Simulation summary

- Si (Fd-3m) with S on 3.12% of the Si sites (1.5×10²¹ cm⁻³), periodic array of neutral dopants, at the undoped r2SCAN lattice, no spin-orbit coupling: DFT (r2SCAN) (remark: not checked against measurements; a negative gap means that bands overlap; its carriers are neither clearly free nor bound) calculated gap between the doped cell's filled and empty bands (at the sampled k-points) -0.098 eV
- In2O3 in the Ia-3 structure with 3.12% substitution of In by Bi (9.5×10²⁰ cm⁻³), neutral dopant in a periodic supercell, site coordinated by 6 O, undoped r2SCAN lattice parameters, site symmetry -3, without SOC: HSE06 on r²SCAN geometries (remark: not checked against measurements; another form is close in energy, and other methods may prefer it) calculated gap between the doped cell's filled and empty bands (at the sampled k-points) 1.775 eV
- Tc-doped 2H-MoTe2 (P63/mmc) with 4.17% of Mo sites substituted (5.4×10²⁰ cm⁻³), bulk layered host, neutral dopants in periodic supercell geometry, lattice held at undoped r2SCAN+rVV10 values, site sym. mm2, w/o SOC: r²SCAN on r²SCAN+rVV10 geometries (remark: not checked against measurements; another form is close in energy, and other methods may prefer it; other states lie between the host-like edges) calculated gap between the doped cell's filled and empty bands (at the sampled k-points) 0.335 eV